Within HSEsol, a H_i^{0} center in ordered Ga0.25Al0.75N in Pmc2_1 (32-atom cell) (remark: doubtful) is found to have a net spin moment of the cell of 0.500 μB and a largest spin moment on one atom of 0.167 μB.
Within PBE, a Bi_Mg center in cubic perovskite potassium trifluoromagnesate (1 in 7) is found to have a substitution energy of 7.42 eV.
A Hg_In center in ordered InGa0.5Al0.5O3 in P-6m2 (1 in 6) was studied in r2SCAN, where its calculated widest gap near the Fermi level equals 1.542 eV and its calculated gap between filled and empty levels equals 0.000 eV.
MnFeNi(11-20) in P3m1 (6.1 Å film) was studied in PBEsol (remark: doubtful), where its surface energy equals 3.26 J/m².
A sheet of HfTiSe2Te2 in P2/m (1 layer) was studied in PBE+D3(BJ), where its calculated band gap equals 0.00 eV.
Within PET-MAD-S 1.6 (machine-learned potential), ordered In0.2Ga0.4Al0.4As(11-20) in R3m (6.1 Å film) is found to have a surface energy of 0.74 J/m².
Li2MnCoAs2 in P-4m2 was studied in PET-OMat-S (machine-learned potential), where its energy of formation equals -0.50 eV per atom.
Within PBE, Y substituting for Hf in HfNbC2 in P4/mmm (1 in 8) is found to have a density of states within about 0.4 eV of the Fermi level of 0.273 states/eV per atom.